Calculated properties

hydroxylated α-cristobalite SiO₂(101) (single silanols, 4.9 OH/nm²), band of the O-H stretch of hydrogen-bonded OH bonded to Si (one mode per cell) at the reacting site before the step O-Hf(OMe)3* + H2S → O-Hf(OMe)2(SH)* + MeOH (earlier: Hf(OMe)4 monomer binds at O-H and loses OMe as MeOH), 1.6 nm² per periodic cell by r2SCAN+rVV10 (remark: such values missed their lab check in r2SCAN+rVV10) => ν̃_harm 3384 1/cm, harmonic frequency with H replaced by D 2473 1/cm